formula & symmetry & system & functional & remark & result \\
\hline
Sr$_{2}$RuS$_{4}$ & I4/mmm & at 1 GPa & SCAN+rVV10 & - & volume 22.2 Å³/atom \\
BaCaNH & P63mc & +2.4% uniaxial strain along [0001] & HSE06 & doubtful: two programs disagree under PBEsol & longest distance from Ba to its first shell of neighbours 2.731 Å \\